formula  space group  method  result
Pt7I8Br6  P1  r2SCAN  magnetic moment per atom 0.00 μ_B/atom
Ga2Cd3As2Se2S  Imm2, No. 44  r2SCAN  calculated electronic band gap 0.85 eV
InZn2PSe2  R3m, No. 160  r2SCAN+rVV10  bulk modulus B_0 67 GPa
TiO  P-62m  r2SCAN+U, with independent particles  thin-film extinction coefficient (k) at λ = 365 nm 2.63; n_film(365 nm) 2.06